Computed values

Compound & Symmetry & Functional & Remark & Highest-frequency Γ mode without LO–TO splitting [cm-1] \\
\hline
Ba$_{2}$YO$_{3}$F & P4/nmm & SevenNet-l3i5 (machine-learned potential) & without LO-TO splitting & 558 \\
Pd2AuCu3 & P4/mmm & PET-OMat-S (machine-learned potential) & without LO-TO splitting & 205 \\